DFT results

Task: estimate the ωB97M-V//ωB97X-D3(BJ) result for the electron-attachment-induced cleavage of vapor-phase CH3 into neutral CH2 and the atomic hydrogen anion (remark: not checked against measurements).
Answer: thermodynamic threshold energy at 0 K 3.95 eV

Task: estimate the CCSD(T)//ωB97X-D3(BJ) result for the gas-phase ion-pair formation e⁻ + Ti(OEt) → Ti⁺ + OEt⁻ + e⁻ (remark: not checked against measurements; a ground state's spin is unsure).
Answer: thermodynamic threshold energy at 0 K 9.32 eV

Q: What does r²SCAN-D4//ωB97X-D3(BJ) give for the TaF3⁻ + Cl dissociation channel of electron attachment to an isolated TaF3Cl molecule (remark: not checked against measurements)?
A: The thermodynamic threshold energy at 0 K is 3.67 eV.

Task: estimate the r²SCAN-D4//ωB97X-D3(BJ) result for the ReBr4⁻ + Br dissociation channel of electron attachment to an isolated ReBr5 molecule (remark: not checked against measurements).
Answer: thermodynamic threshold energy at 0 K -0.95 eV

Task: estimate the r²SCAN-D4//ωB97X-D3(BJ) result for the gas-phase dissociative ionization e⁻ + TiF2Cl2 → TiFCl2 + F⁺ + 2 e⁻ (remark: not checked against measurements).
Answer: thermodynamic threshold energy at 0 K 23.35 eV

Q: What does B2GP-PLYP-D3(BJ)//ωB97X-D3(BJ) give for the gas-phase dissociative electron attachment e⁻ + AlEtCl2 → AlEtCl⁻ + Cl (remark: not checked against measurements)?
A: The thermodynamic threshold energy at 0 K is 3.58 eV.

Q: What does PBE0-D3(BJ)//ωB97X-D3(BJ) give for the gas-phase dissociative electron attachment e⁻ + HfCpBr2 → HfCpBr⁻ + Br (remark: not checked against measurements)?
A: The thermodynamic threshold energy at 0 K is 3.94 eV.

Task: estimate the ωB97M-V//ωB97X-D3(BJ) result for the gas-phase dissociative ionization e⁻ + Nb(NtBu)(OH) → Nb(OH) + NtBu⁺ (rearranged) + 2 e⁻ (remark: not checked against measurements; a ground state's spin is unsure).
Answer: thermodynamic threshold energy at 0 K 11.22 eV

Q: What does PBE0-D3(BJ)//ωB97X-D3(BJ) give for RuH⁻ formation through loss of neutral PF3 in DEA to gaseous RuH(PF3) (remark: not checked against measurements)?
A: The thermodynamic threshold energy at 0 K is 1.44 eV.

Task: estimate the B2GP-PLYP-D3(BJ)//ωB97X-D3(BJ) result for TaO⁻ formation through loss of neutral NH2 in DEA to gaseous TaO(NH2) (remark: not checked against measurements; spin-contaminated).
Answer: thermodynamic threshold energy at 0 K 3.33 eV

Task: estimate the ωB97M-V//ωB97X-D3(BJ) result for the gas-phase ion-pair formation e⁻ + ZnMe(SH) → ZnMe⁺ + SH⁻ + e⁻ (remark: not checked against measurements).
Answer: thermodynamic threshold energy at 0 K 8.71 eV

Task: estimate the r²SCAN-D4//ωB97X-D3(BJ) result for the gas-phase dissociative electron attachment e⁻ + ZnCl(NEt2) → Zn(NEt2) + Cl⁻ (remark: not checked against measurements).
Answer: thermodynamic threshold energy at 0 K 1.05 eV

Q: What does ωB97M-V//ωB97X-D3(BJ) give for the electron-induced heterolytic cleavage TaCl4(NSi2H6) → TaCl3(NSi2H6)⁺ + Cl⁻ in the gas phase (remark: not checked against measurements)?
A: The thermodynamic threshold energy at 0 K is 6.73 eV.

Task: estimate the r²SCAN-D4//ωB97X-D3(BJ) result for the gas-phase dissociative electron attachment e⁻ + HNsBu2 → CH3CHNHCH(CH3)CH2CH3 + C2H5⁻ (parent molecule: di-sec-butylamine) (remark: not checked against measurements).
Answer: thermodynamic threshold energy at 0 K 3.35 eV

Task: estimate the ωB97M-V//ωB97X-D3(BJ) result for the gas-phase dissociative ionization e⁻ + IrOF → IrO⁺ + F + 2 e⁻ (remark: not checked against measurements).
Answer: thermodynamic threshold energy at 0 K 14.49 eV

Task: estimate the CCSD(T)//ωB97X-D3(BJ) result for the electron-induced heterolytic cleavage InFBr2 → InFBr⁺ + Br⁻ in the gas phase (remark: not checked against measurements).
Answer: thermodynamic threshold energy at 0 K 8.22 eV